1. Ba2TiSi2O8 in #100: derived from a search for surface states (r²SCAN) (remark: may differ on a face or cut of like energy; a learned potential puts a cut that couldn't be used 0.42 J/m² lower) share of the crystal's semilocal gap that the face keeps 63 %